Calculated properties

Calculations on the SrO(100) [Fm-3m]/SrMoO4(001) [I4_1/a] heterointerface with r2SCAN+rVV10 with HSE06 band edges yield a valence-band edge of SrO above that of SrMoO4 of 1.68 eV and a conduction-band edge of SrO above that of SrMoO4 of 1.27 eV.
Calculations on NdGa2(0001) [P6/mmm]/Sr2GeSe4(100) [Ama2] with r2SCAN+rVV10 with HSE06 band edges (remark: this method failed a lab check: a barrier's change between two metals on one substrate; 4f levels left out) yield an n-type Schottky barrier height of 0.118 eV and a p-type Schottky barrier height of 2.51 eV.
Calculations on a Cr/Ge(110) Schottky contact with r²SCAN yield an areal energy density of the interface of 1.45 J/m^2.
With r2SCAN+rVV10, we obtain for RbH(100) [Fm-3m] on a MoSe2(0001) [P6_3/mmc] substrate a work per unit area to separate the interface into two free surfaces of 0.279 J/m^2, a minimum distance across the interface d_min of 3.58 Å and an interface dipole of -1.03 eV.
With r2SCAN+rVV10 with HSE06 band edges, we obtain for Fm-3m Co(111) on P63mc KSnAs(10-10) (remark: this method failed a lab check: a barrier's change between two metals on one substrate) an n-type Schottky barrier height of 0.516 eV and a p-type Schottky barrier height of 0.345 eV.
With HSE06 with r2SCAN's spin-orbit shift, we obtain for monolayer PtSeTe stacked on monolayer SnSe2 (remark: unreliable, as it has next to no gap) a computed band gap E_g of SnSe2 of 1.45 eV and a computed band gap E_g of PtSeTe of 1.13 eV.
Calculations on an In0.1875Al0.8125As0.3125P0.6875/In0.1875Al0.0625Ga0.75P heterostructure, coherently strained to (110)-oriented GaAs with HSE06 with spin–orbit coupling yield a conduction-band edge of In0.1875Al0.0625Ga0.75P above that of In0.1875Al0.8125As0.3125P0.6875 of 0.196 eV, a valence-band edge of In0.1875Al0.8125As0.3125P0.6875 above that of In0.1875Al0.0625Ga0.75P of -0.280 eV, a computed band gap E_g of In0.1875Al0.8125As0.3125P0.6875 of 2.06 eV and a computed band gap E_g of In0.1875Al0.0625Ga0.75P of 1.97 eV.
Calculations on CuRhO2(01-12) [R-3m] on a ZnAl2Te4(100) [I-4] substrate, lattice match 2 with r2SCAN+rVV10 yield a work per unit area to separate the interface into two free surfaces of 0.434 J/m^2, a minimum distance across the interface d_min of 2.44 Å and an interface dipole of -0.536 eV.
With r2SCAN+rVV10 with HSE06 band edges, we obtain for Co2B(110) [I4/mcm]/KI(100) [Fm-3m] (remark: this method failed a lab check: a barrier's change between two metals on one substrate) an n-type Schottky barrier height of 1.37 eV and a p-type Schottky barrier height of 3.34 eV.
With r2SCAN+rVV10, we obtain for Cu(111) [Fm-3m] on a Sr3GaN3(0001) [P6_3/m] substrate a minimum distance across the interface d_min of 2.10 Å and an interface dipole of 2.49 eV.
With r2SCAN+rVV10, we obtain for Sn(101) [I4_1/amd] on a Pt3Te4(0001) [R-3m] substrate a work per unit area to separate the interface into two free surfaces of 0.697 J/m^2, a minimum distance across the interface d_min of 2.99 Å and a work function difference (Sn minus Pt3Te4) of -0.632 eV.
With r2SCAN+rVV10 with HSE06 band edges, we obtain for the RbLaSe2(0001) [R-3m]/InSe(0001) [P6_3/mmc] heterointerface a valence-band edge of RbLaSe2 above that of InSe of 1.21 eV and a conduction-band edge of RbLaSe2 above that of InSe of 2.96 eV.